DFT results

decomposition of surface-bound CH3 to surface-bound CH2 and hydrogen adatom on Ir(111); RPBE//rev-vdW-DF2; barrier height from the adsorbed reactant to the transition state: 0.45 eV
the gas-phase reaction Ir(Me-amd)(C2H4)2 → Ir(Me-amd)(C2H4) + C2H4, Me-amd: N,N'-dimethylacetamidinato; ωB97M(2)//PBE0-D3(BJ) (remark: not checked against measurements); bond strength as the dissociation enthalpy at T = 298 K: 219.9 kJ mol⁻¹